Simulation summary

HSE06 gives the (0 1 0) surface of Ga3Al2P4Sb (Cm) (7.9 Å thin film) an E_vac − E_CBM of 3.97 eV.

HSE06 gives the (1 0 0) surface of NaBeP (P4/nmm) (11.2 Å thin film) an E_vac − E_CBM of 2.03 eV.

LDA gives the (010) surface of MnBiS2Cl (Pnma) (3.8 Å film) (remark: not the ground state) an E_vac − E_CBM of 4.51 eV.

HSE06 predicts that the (10-10) surface of MgVN2 (R-3m) (6.7 Å thin film) has an E_vac − E_CBM of 3.89 eV.

HSE06 gives the (0 0 1) surface of Tl6SePo2 (C2/m) (8.2 Å thin film) an E_vac − E_CBM of 3.96 eV.

HSE06 predicts that the (100) surface of Ca2SnS4 (Pbam) (7.0 Å film) has an E_vac − E_CBM of 3.95 eV.

HSE06 gives a (11-20) film of SrBiO3 (about 12 Å thick (on the ordered crystal's own axes)) an E_vac − E_CBM of 3.76 eV.

r2SCAN+SOC gives the (0 0 1) surface of PtBiS (P213) (6.3 Å thin film) an E_vac − E_CBM of 4.38 eV.

PBEsol predicts that the (1 0 0) surface of lithium zirconium oxide (Li2ZrO3) (Cmmm) (4.2 Å thin film) has an E_vac − E_CBM of 1.41 eV.

MS-PBEl predicts that a sheet of ZrSeTe (remark: doubtful) has an E_vac − E_CBM of 4.70 eV.

r2SCAN gives the (1 1 0) surface of MgSnBi2 (I-42d) (11.9 Å thin film) an E_vac − E_CBM of 4.26 eV.

LDA gives the (11-20) surface of InAlBP3 (P3m1) (9.3 Å thin film) an E_vac − E_CBM of 4.66 eV.